Calculated properties

Compound & Space group & System & Functional & Result \\
\hline
tantalum(V) nitride & #63 & C substitutional on N, 4c Wyckoff site, 4 Ta neighbors, mean distance 2.14 Å & HSE06 hybrid DFT & d$_{NN}$(C–N) at q = +5 1.34 Å; off-center displacement of C (charge state +5) 2.22 Å; d$_{NN}$(C–Ta) at q = -1 2.05 Å; off-center displacement of C (charge state -1) 0.01 Å \\
InAl$_7$N$_8$ & #8 & C interstitial defect, alloy with an ordered atomic arrangement & r2SCAN meta-GGA & d$_{NN}$(C–N) at q = +4 1.38 Å; d$_{NN}$(C–N) at q = +2 1.18 Å; d$_{NN}$(C–N) at q = +1 1.25 Å; d$_{NN}$(C–N) at q = 0 1.32 Å; d$_{NN}$(C–N) at q = -1 1.39 Å; d$_{NN}$(C–N) at q = -2 1.55 Å \\